* IrPtAl2 (space group R-3m), 4 + 4 superlattice: r²SCAN density 13.16 g/cm³, mean distance to the nearest neighbour 2.587 Å, lattice constant a 4.279 Å, lattice constant c 42.13 Å, mean distance from Ir to its 8 nearest neighbours 2.613 Å, mean distance from Pt to its 8 nearest neighbours 2.637 Å
* hexagonal AgCu<sub>3</sub>Au<sub>3</sub>In (space group P-6m2, No. 187), 1 + 1 superlattice: TM calculated band gap 0.00 eV
* hexagonal Pu<sub>2</sub>Ir<sub>3</sub>Rh<sub>3</sub>B<sub>4</sub> (space group P6/mmm, No. 191), 1 + 1 superlattice: HISS density of states within about 0.4 eV of the Fermi level 0.260 states/eV per atom, spin polarisation near the Fermi level 45.82 %, largest spin moment on one atom 5.178 μB
* Cu3Ag3In2 (space group R-3m), 1 + 1 superlattice: r²SCAN volume 16.2 Å³/atom
* ZrTiNi4 (space group Cmmm): r²SCAN lattice constant a 4.467 Å, lattice constant b 7.987 Å, lattice constant c 4.440 Å, density 7.838 g/cm³, mean distance to the nearest neighbour 2.570 Å, mean distance from Ni to its 10 nearest neighbours 2.607 Å
* tetragonal CdHgSe<sub>2</sub> (space group P-4m2, No. 115), 3 + 3 superlattice: CHGNet 0.3.0 (machine-learned potential) volume 30.4 Å³/atom
* monoclinic IrSnS (space group P2<sub>1</sub>/c, No. 14): AM05 (remark: doubtful: it includes the strain energy of another functional's geometry) energy of formation -0.45 eV/atom
* cubic NbIrSi (space group F-43m, No. 216): r²SCAN longitudinal speed of sound in a polycrystal 5.845 km/s, transverse speed of sound in a polycrystal 3.039 km/s, elastic Debye temperature 391.5 K
* orthorhombic PbHfO<sub>3</sub> (space group Amm2, No. 38): r²SCAN mean electron mass 0.34 m_e
* MnFePt2Ni4 (space group P-4m2), 1 + 1 superlattice: r²SCAN calculated band gap 0.00 eV
* ZrSeS (space group R-3m), 2 + 2 superlattice: r2SCAN+rVV10 density 4.568 g/cm³, mean distance to the nearest neighbour 2.608 Å, lattice constant a 3.736 Å, lattice constant c 36.49 Å, mean distance from S to its 3 nearest neighbours 2.564 Å, mean distance from Se to its 3 nearest neighbours 2.697 Å
* Mg2Co2Ga3 (space group C2/m): PET-OMat-S (machine-learned potential) volume 15.7 Å³/atom
* rhombohedral CuAgAl<sub>2</sub>O<sub>4</sub> (space group R-3m, No. 166), 2 + 2 superlattice: GGA-PBEsol volume 10.5 Å³/atom
* tetragonal Pb<sub>2</sub>SeS (space group P4/mmm, No. 123), 1 + 1 superlattice: GGA-PBEsol shear modulus (Hill average) 31.48 GPa, Young's modulus (Hill average) 79.68 GPa, Poisson's ratio (Hill average) 0.266, longitudinal speed of sound in a polycrystal 3.500 km/s, transverse speed of sound in a polycrystal 1.977 km/s, elastic Debye temperature 218.0 K
* tetragonal Ca<sub>2</sub>Pd<sub>4</sub>SnGeSi<sub>2</sub> (space group P4mm, No. 99), 2 + 2 superlattice: HISS calculated band gap 0.00 eV
* rhombohedral BaLa<sub>2</sub>Fe (space group R3m, No. 160): MACE-MPA-0 (machine-learned potential) volume 36.5 Å³/atom